First-principles data

[GGA-PBEsol] Cs2CaCdI6 (P-3m1), (10-10) surface, 7.1 Å film: surface energy = 0.1 J/m2
[r²SCAN] monoclinic In2GaP2As (Cm), neutral indium on the gallium site (next to 3 As and 1 P), 36-atom cell: mean outward shift of the defect site's first shell of neighbours = 0.142 Å, largest shift of a host atom = 0.150 Å
[HSE03] hexagonal Mg3Pd (P63cm), neutral magnesium on the palladium site, 24-atom cell: density of states within about 0.4 eV of the Fermi level = 0.361 states/eV per atom
[HSE] trigonal molybdenum phosphide (P3m1), tungsten on the molybdenum site, 1 in 18: substitution energy = 0.6 eV
[HSE] cubic strontium hexafluorotitanate (Fm-3m), (110)-oriented surface, 9.1 Å film: mean distance to the nearest neighbour = 1.925 Å, distance between the film's outermost nuclei = 8.591 Å, shortest distance between two atoms = 1.777 Å
[HSE12] tetragonal RhCu (I41/amd), (101)-oriented surface, 9.9 Å film: density of states within about 0.2 eV of the Fermi level = 0.477 states/eV per atom
[HSE] monoclinic Ba2CoB2O6 (C2/m), (010)-oriented surface, 7.9 Å film (remark: not the ground state): ionization energy = 5.6 eV
[LDA] triclinic Sn5PbO8 (P-1): volume = 16 Å³/atom
[GGA-PBEsol] tetragonal Ra2HgAs2 (P4/mbm), selenium on the arsenic site, 1 in 12: density of states within about 0.4 eV of the Fermi level = 0.345 states/eV per atom
[MACE-MPA-0 (machine-learned potential)] tetragonal Ti4Co (I4/m): bulk modulus = 122 GPa
[GGA-PBEsol] rhombohedral Ta3Nb4Co6 (R-3m), (10-11)-oriented surface, 8.4 Å film: work function = 4.2 eV
[r²SCAN] hP12-tungsten diboride (P63/mmc), selenium on the boron site (site 3 of 3), 1 in 32: lattice constant a = 3.037 Å, lattice constant c = 14.05 Å, mean distance from the doped site to its 3 nearest neighbours = 2.130 Å, change in volume per atom = 2.389 %